The (010) surface of PbSnSSe in P21/m (6.3 Å film) was studied in HSE12s, where its calculated E_gap equals 0.93 eV.
Within DFT-r2SCAN, CsNaHgTe2 in I-4m2 is found to have a CBM effective mass of 0.14 mₑ.
A thin (110)-oriented layer of FeNi (about 10 Å thick ({110} on the underlying cubic axes)) was studied in HSE12s, where its average DOS within approximately ±0.2 eV of the Fermi level equals 0.231 states/eV per atom, its spin polarisation in the vicinity of the Fermi level equals 5.89 % and its maximum site-projected spin moment equals 3.405 Bohr magnetons.
Within r²SCAN-L, Ag2CaGeS4 in I222 is found to have a calculated minimum direct energy gap of 1.012 eV.